Within r2SCAN+rVV10, a shorted capacitor of polar (Pca21) Hf0.5Zr0.5O2 (001) between ZrN(001) electrodes (8 cation planes thick, ordered alloy, rock-salt ZrN strained to fit the film, abrupt single-domain model, polarization counted from cubic fluorite) (remark: not checked against measurements) is found to have a lower principal value of the electrode's lattice-mismatch strain when fitted to the film (positive if stretched) of -1.6 % and a max. principal electrode strain for lattice matching to the film (tensile > 0) of 2.5 %.